PBEsol+U+V predicts that Fe1 K1 Se2 [C2/c] (element: Fe) has a mean U by linear response of 5.24 eV, a mean V to the ligands by linear response of 0.36 eV and a d share of the valence-band top by PBEsol+U+V of 5 %.